First-principles data

Task: estimate the r2SCAN on HSE06 geometries result for oxygen-site nitrogen neighboring oxygen-site fluorine (N_O–F_O) in ferroelectric orthorhombic HfO2 (charge -1, spin 1/2, on the O site with 3 Hf at a mean 2.10 Å and the O site with 4 Hf at a mean 2.18 Å, about C1 symmetry, nucleus: F with 3 Hf at 2.15 to 2.31 Å, part of the defect, 2.15 Å from the atom with the most spin) (remark: this charge is never the stable one; the electron may be partly the host's own).
Answer: Voronoi spin population of the atom 0.009 electrons

Task: estimate the r2SCAN on HSE06 geometries result for a magnesium substitutional neighboring a germanium substitutional (Mg_C–Ge_C) in C (#227) (charge -1, spin 1/2, about Cs symmetry, nucleus: C with 4 C at 1.55 to 1.58 Å, 2.56 Å from the atom with the most spin, mean of 2 alike).
Answer: Voronoi spin population of the atom 0.013 electrons

Task: estimate the HSE06 result for silicon-site vanadium neighboring silicon-site germanium in 4H-SiC (#186) (4H polytype, charge 0, spin 1/2, on the hexagonal site of Si and the quasi-cubic site of Si, about Cs symmetry, nucleus: Si with 4 C at 1.86 to 1.89 Å, 3.09 Å from the atom with the most spin, mean of 2 alike).
Answer: Voronoi spin population of the atom 0.007 electrons, integrated s spin density inside the atomic PAW sphere 0.003 electrons and l = 1 component of the spin population in the atom's PAW sphere 0.004 electrons

Task: estimate the r2SCAN on HSE06 geometries result for hafnium-site cobalt (Co_Hf) in HfSiO4 (#141) (charge -2, spin 3/2, about Cs symmetry, nucleus: Hf with 8 O at 2.04 to 2.33 Å, 3.5 Å from the atom with the most spin).
Answer: Voronoi spin population of the atom 0.001 electrons

Task: estimate the HSE06 result for the hydrogen interstitial neighboring zirconium-site lanthanum (H_i–La_Zr) in zircon-type ZrSiO4 (charge +2, spin 1, about C1 symmetry, nucleus: Si with 4 O at 1.60 to 1.64 Å, 1.64 Å from the atom with the most spin) (remark: the defect's images may have set the spin's place).
Answer: Voronoi spin population of the atom -0.015 electrons, integrated s spin density inside the atomic PAW sphere -0.004 electrons, l = 1 component of the spin population in the atom's PAW sphere -0.010 electrons and d-orbital spin population in the atom's PAW sphere -0.003 electrons

Task: estimate the HSE06 result for a gold substitutional (Au_Ge) in diamond-cubic Ge (#227) (at the measured lattice, charge -2, spin 1/2, about Cs symmetry, nucleus: Ge with 3 Ge at 2.41 to 2.46 Å and 1 Au at 2.42 Å, 3.89 Å from the atom with the most spin, mean of 2 alike) (remark: sensitive to the k-mesh).
Answer: Voronoi spin population of the atom 0.052 electrons, integrated s spin density inside the atomic PAW sphere 0.005 electrons, l = 1 component of the spin population in the atom's PAW sphere 0.021 electrons and d-orbital spin population in the atom's PAW sphere 0.003 electrons

Q: What does HSE06 give for an oxygen interstitial neighboring oxygen-site chlorine (O_i–Cl_O) in monoclinic ZrO2 (charge -2, spin 1/2, on the O site with 3 Zr at a mean 2.09 Å, about C1 symmetry, nucleus: Zr with 7 O at 2.05 to 2.28 Å, 5.63 Å from the atom with the most spin)?
A: The Voronoi spin population of the atom is 0.004 electrons, the integrated s spin density inside the atomic PAW sphere is 0.001 electrons and the d-orbital spin population in the atom's PAW sphere is 0.003 electrons.

Q: What does PBEsol on HSE06 geometries give for gallium-site manganese neighboring gallium-site beryllium (Mn_Ga–Be_Ga) in wurtzite GaN (#186) (charge -1, spin 2, about Cs symmetry, nucleus: Mn with 4 N at 1.92 to 2.04 Å, part of the defect and with the most spin)?
A: The Voronoi spin population of the atom is 3.554 electrons.